DFT-PBE run on RuNiGe2 [P4/mmm] finished: formation energy = -0.11 eV per atom
vdW-DF-C09 run on FeAlF5 [Immm] finished: theoretical bandgap = 0.28 eV
LDA (VWN) run on orthorhombic NbMoN2 [Pmm2, No. 25], carbon atom occupying a nitrogen lattice site (next to 2 Mo and 4 Nb), 25% C finished: electronic density of states near the Fermi level (within about 0.4 eV) = 0.256 states/eV per atom
HSE06@PBE run on PbPTe3, arsenic atom occupying a phosphorus lattice site in a sheet, 1 in 6 finished: theoretical maximum bandgap in the neighbourhood of the Fermi energy = 1.541 eV, theoretical electronic gap between occupied and empty levels = 1.541 eV
PET-OMat-S (machine-learned potential) run on Be2Co4GaGe [R-3m], (11-20) surface, 9.6 Å film finished: surface energy γ = 1.97 J/m²
DFT-PBEsol run on monoclinic In2GaAs3 [Cc, No. 9], (010) facet, 6.3 Å film finished: IP = 4.97 eV
DFT-PBEsol run on Hf3Si3P8 [C2], neutral Hf-on-Si antisite (6-fold site), 28-atom cell, from the pure elements finished: ΔE_f = -1.72 eV
rigid-ion Morse (force field) run on cubic BaCaZr2O6 [Fm-3m, No. 225] finished: Debye temperature from elastic constants = 599.9 K
DFT-PBEsol run on orthorhombic MoCo2B4 [Immm, No. 71], (001) facet, 18.5 Å film finished: vacuum work function = 5.13 eV
SevenNet-0 (machine-learned potential) run on rhombohedral InGa2AlO6 [R3, No. 146] finished: bulk modulus K = 185 GPa
r²SCAN+rVV10 run on triclinic PtPd5GeSi2 [P1, No. 1], neutral antisite germanium on the palladium sublattice (site 5 of 5), 27-atom cell finished: electronic density of states near the Fermi level (within about 0.4 eV) = 0.242 states/eV per atom
DFT-PBEsol run on orthorhombic In4P2AsSb [Pmm2, No. 25] finished: bulk modulus K = 56 GPa
rSCAN run on romarchite (tin(II) oxide), two-dimensional crystal, 4 layers finished: IP = 4.42 eV [lab value: SnO (P4/nmm): ionisation energy 4.65 eV (film, p-type, measured in air, photoelectron spectroscopy in air)]
PBE+D3(BJ) run on rhombohedral antimony(III) iodide [R-3, No. 148], germanium atom occupying an antimony lattice site, under -0.5% of biaxial strain in the (0001) plane, 1 in 8 finished: net spin magnetisation per cell = 0.997 μ_B, largest on-site spin moment = 0.133 μ_B
PBE+D3 run on wurtzite cadmium monoxide [P6_3mc, No. 186], (11-20) facet, 3.6 Å film finished: IP = 6.01 eV
rigid-ion Morse (force field) run on hexagonal gadolinium sesquioxide, (0001) facet, 11.7 Å film finished: surface energy γ = 0.55 J/m²